Calculated properties

r2SCAN predicts that a (103) slab of tetragonal Mn5GeB2 (space group I4/mcm) has a surface energy of 1.94 J/m².
r2SCAN predicts that a (20-23) slab of hexagonal Ta2C (space group P63/mmc) has a surface energy of 2.83 J/m².